Calculated properties

Rh (space group Fm-3m); DFT (PBEsol); near-Fermi-level density of states (DOS, window half-width ≈ 0.2 eV): 1.272 states/eV per atom; average band velocity magnitude at E_F: 6.198 10⁵ m/s; shear modulus (VRH average): 175.0 GPa; E_Hill: 438.9 GPa; elastic constant C11: 471.1 GPa; elastic constant C12: 209.9 GPa [measured: shear modulus 147 GPa (fcc), Young's modulus 386 GPa (293 K, 99% purity), C11 413 GPa (single crystal), C12 194 GPa (single crystal)]
purple plague (gold dialuminide) (space group Fm-3m), at 2.5 GPa; LDA (VWN); near-Fermi-level density of states (DOS, window half-width ≈ 0.2 eV): 0.301 states/eV per atom; average band velocity magnitude at E_F: 10.88 10⁵ m/s
barium monosilicide (space group Cmcm); PBE+D3; near-Fermi-level density of states (DOS, window half-width ≈ 0.2 eV): 0.338 states/eV per atom; average band velocity magnitude at E_F: 3.316 10⁵ m/s
CaSn (space group Cmcm); DFT (LDA); near-Fermi-level density of states (DOS, window half-width ≈ 0.2 eV): 0.534 states/eV per atom
tetragonal hafnium(II) hydride; DFT (PBEsol); near-Fermi-level density of states (DOS, window half-width ≈ 0.2 eV): 0.168 states/eV per atom; average band velocity magnitude at E_F: 5.022 10⁵ m/s; polarization-averaged intraband plasma energy: 4.049 eV; Drude plasma frequency for light polarized in the basal plane: 4.024 eV; Drude ħω_p (c-axis component): 4.100 eV; orientation-averaged ρλ product: 18.67 10⁻¹⁶ Ω m²
AgNiSn2 (space group P-3m1); DFT (r2SCAN); near-Fermi-level density of states (DOS, window half-width ≈ 0.2 eV): 0.392 states/eV per atom; average band velocity magnitude at E_F: 8.198 10⁵ m/s; shear modulus (VRH average): 37.15 GPa; E_Hill: 97.80 GPa; elastic constant C11: 134.0 GPa; elastic constant C12: 69.77 GPa
TaZr2NbN4 (space group P-6m2); DFT (PBEsol); near-Fermi-level density of states (DOS, window half-width ≈ 0.2 eV): 0.370 states/eV per atom; shear modulus (VRH average): 173.2 GPa; E_Hill: 436.8 GPa; elastic constant C11: 552.0 GPa; elastic constant C12: 184.3 GPa; elastic constant C13: 167.9 GPa
AlB2-type yttrium diboride, -3.6% biaxial strain in the (0001) plane, other dimensions held; LDA (VWN); near-Fermi-level density of states (DOS, window half-width ≈ 0.2 eV): 0.387 states/eV per atom; average band velocity magnitude at E_F: 5.564 10⁵ m/s